hafnium titanate in P2<sub>1</sub>, monoclinic, +0.5% uniaxial strain along [100]; DFT (PBE); energy difference ΔE with respect to the unstrained lattice: 0.153 meV atom⁻¹; uniaxial stress (tension positive): 1.159 GPa
Pb4SnS3Se2 in I4mm, +1% uniaxial strain along [100]; PET-OMat-S (machine-learned potential); energy difference ΔE with respect to the unstrained lattice: 0.427 meV atom⁻¹; uniaxial stress (tension positive): 0.477 GPa
double perovskite Ba<sub>2</sub>LiOsO<sub>6</sub>, +1.5% biaxial strain in the (111) plane; PET-OMat-S (machine-learned potential); energy difference ΔE with respect to the unstrained lattice: 3.152 meV atom⁻¹; mean in-plane stress (negative in compression): 2.426 GPa
Cd<sub>4</sub>SeTe<sub>3</sub> in Cm, monoclinic, +2.4% biaxial strain in the (100) plane; DFT (r2SCAN) (remark: doubtful); energy difference ΔE with respect to the unstrained lattice: 8.076 meV atom⁻¹
Cu<sub>4</sub>CdZnSn<sub>2</sub>S<sub>8</sub> in P-42m, tetragonal, +1% biaxial strain in the (001) plane, other dimensions held; DFT (PBEsol); energy difference ΔE with respect to the unstrained lattice: 1.793 meV atom⁻¹; mean in-plane stress (negative in compression): 1.572 GPa
ZrTi<sub>2</sub>Zn<sub>2</sub>Sn<sub>2</sub> in Fmmm, orthorhombic, -1% biaxial strain in the (010) plane; DFT (PBE); energy difference ΔE with respect to the unstrained lattice: 3.139 meV atom⁻¹; mean in-plane stress (negative in compression): -2.526 GPa
orthorhombic NiGe in Pnma, +1% biaxial strain in the (001) plane; SevenNet-0 (machine-learned potential); energy difference ΔE with respect to the unstrained lattice: 0.939 meV atom⁻¹; mean in-plane stress (negative in compression): 1.177 GPa
GaAlN<sub>2</sub> in R3m, rhombohedral, +2% biaxial strain in the (11-20) plane; PET-MAD-S 1.6 (machine-learned potential); energy difference ΔE with respect to the unstrained lattice: 11.89 meV atom⁻¹; mean in-plane stress (negative in compression): 8.526 GPa
SrH4O3 in Pmc21, +1.6% biaxial strain in the (100) plane; optB88-vdW; energy difference ΔE with respect to the unstrained lattice: 1.250 meV atom⁻¹; mean in-plane stress (negative in compression): 1.328 GPa
HfZrN<sub>2</sub> in P-6m2, hexagonal, +3% biaxial strain in the (0001) plane; PET-MAD-S 1.6 (machine-learned potential); energy difference ΔE with respect to the unstrained lattice: 31.91 meV atom⁻¹; mean in-plane stress (negative in compression): 13.46 GPa
TaNb<sub>7</sub>C<sub>4</sub>N<sub>4</sub> in C2, monoclinic, +1.6% biaxial strain in the (001) plane; MACE-MPA-0 (machine-learned potential); energy difference ΔE with respect to the unstrained lattice: 6.211 meV atom⁻¹; mean in-plane stress (negative in compression): 5.295 GPa
Ba<sub>3</sub>PbNb<sub>2</sub>O<sub>9</sub> in P6<sub>3</sub>/mmc, hexagonal, +1% biaxial strain in the (0001) plane; DFT (PBEsol); energy difference ΔE with respect to the unstrained lattice: 1.580 meV atom⁻¹; mean in-plane stress (negative in compression): 1.608 GPa